Simulation summary

1. orthorhombic AgNO$_{2}$ [No. 44], freestanding sheet, 1 layer: optB88-vdW computed band gap 1.14 eV
2. tetragonal GaAl$_{4}$P$_{5}$(100) slab [No. 119], 5.8 Å film: revPBE+D3(BJ) electron affinity 5.02 eV
3. FeCoNi [P2/m], (001) surface, 12.3 Å film: DFT-PBE mean distance to the nearest neighbour 2.473 Å, distance between the film's outermost nuclei 10.17 Å, shortest distance between two atoms 2.458 Å
4. lautite (CuAsS), substitutional cobalt impurity at the copper site (CoCu), 1 in 8: DFT-PBEsol (remark: doubtful: it includes the strain energy of another functional's geometry) substitution energy 0.37 eV
5. cubic AlN [No. 216], substitutional indium impurity at the aluminum site (InAl), 1 in 27: HSE03 computed widest gap near the Fermi level 4.175 eV, computed gap between filled and empty levels 4.175 eV [experiment: undoped AlN (zinc blende, F-43m): band gap 5.34 eV (indirect)]
6. filled skutterudite LaFe$_{4}$P$_{12}$, substitutional selenium impurity at the phosphorus site (SeP), 1 in 24: DFT-PBE (remark: doubtful) density of states within about 0.4 eV of the Fermi level 0.175 states/eV per atom
7. Na4PdPtAs4 [C2/m]: DFT-r2SCAN density of states within about 0.4 eV of the Fermi level 0.159 states/eV per atom
8. ScIn3Ga2Al2O12 [R3]: DFT-PBE electron effective mass 0.27 m_e
9. V2SiN2S2 [P-6m2], Se substituting for N (3-fold site), under -2.4% of biaxial strain in the (0001) plane (on the ordered crystal's own axes), 1 in 8: DFT-r2SCAN (remark: doubtful: it includes the strain energy of another functional's geometry) substitution energy 8.12 eV
10. hexagonal WSi2 [P6222], (11-20) surface, 5.3 Å film: optB88-vdW (remark: doubtful: it includes the strain energy of another functional's geometry) surface energy 2.14 J/m2
11. MnBiSbTe4 [R3m], sheet, 1 layer: DFT (LDA) cleavage energy 0.28 J/m2
12. alpha-WO$_{3}$ [No. 129]: DFT-r2SCAN shear modulus (Hill average) 97.73 GPa, Young's modulus (Hill average) 244.8 GPa, elastic constant C11 354.8 GPa, elastic constant C12 196.6 GPa, elastic constant C13 88.38 GPa, elastic constant C33 175.8 GPa